DFT results

trigonal CIn2S in P3m1 by PET-OMat-S (machine-learned potential) → E_f 0.25 eV/atom
trigonal ordered Si0.5Ge0.375Sn0.125 in P3m1 by optB88-vdW → density of states within about 0.2 eV of the Fermi energy 0.056 states/eV per atom
monoclinic GeO7Sc2Si in Cm, (001) biaxial strain, ε = -1.6% by HSE06 hybrid DFT → theoretical band gap 6.64 eV
zinc-blende ZnS in F-43m, +1.6% uniaxial strain along [001] by DFT (PBEsol) → direction-averaged hole mass m_h (harmonic mean) 0.354 mₑ, strain energy 0.788 meV per atom, uniaxial stress σ (positive in tension) 0.961 GPa [experimental value: unstrained ZnS (zincblende, F-43m): hole mass = 0.59 m_e (300 K)]